Simulation summary

orthorhombic Rb4K8SbAsBi2 (space group Imm2) by r2SCAN => mixing energy relative to Rb2K4SbBi and Rb2K4AsBi in the P-6m2 structure -0.328 meV/atom